Crystal; Space group; System; Theory; WF [eV]
CaZr2O2; R-3m; (0001) surface; DFT-r2SCAN; 3.54